formula; case; theory; result
Int2 (Ge(OH)3-OGe(OH)3 + HF, Ge–O cleavage, GeO2 cluster model, aq.); "2 further explicit waters, etchant at 1 mol/L, associative path; at this point: adduct"; ωB97M-V/SMD//B3LYP-D4; "Ge(central)–O(leaving) Wiberg index 0.39; intrinsic atomic orbital (IAO) charge on the Ge center 1.79 e; leaving O atom charge (IAO) -0.80 e; Wiberg bond index of the newly formed Ge–F bond 0.52"
the second transition state in the aqueous cleavage of the Ge-O bond of Ge(OH)3-OSiH3 (a cluster model of SiGe's oxide) by HF; "2 further explicit waters, etchant at 1 mol/L, associative path; at this point: H transfer"; ωB97M-V/SMD//B3LYP-D4; "Ge(central)–O(leaving) Wiberg index 0.45; intrinsic atomic orbital (IAO) charge on the Ge center 1.77 e; leaving O atom charge (IAO) -0.90 e"